We ran HSE06 on r2SCAN geometries on a Ga atom (with a share of the trapped electrons; neighbours O at 1.86, 1.95 and 1.98 Å; nearest metal Ga at 2.45 Å; 1.48 Å from the defect) at an O vacancy (charge 0; the missing O was bonded to 1 In and 2 Ga; nearest metals Ga at 1.4 Å, Ga at 1.5 Å, In at 2.3 Å, In at 3.3 Å and In at 3.7 Å) in amorphous InGaZnO4 (cooled at 270 K/ps) (remark: such values missed their lab check; a learned potential made the glass; includes a lasting rearrangement of the glass) and found that its quadrupole coupling C_Q of ⁷¹Ga is -35.5 MHz and its field-gradient asymmetry η is 0.10.